Calculated properties

RPBE run on Ni₂Ge in Pnma, No. 62, slab: large (remark: +0.28 eV on another face) finished: difference in energy of adsorption (H minus Cl) at the GGA-RPBE level = 0.76 eV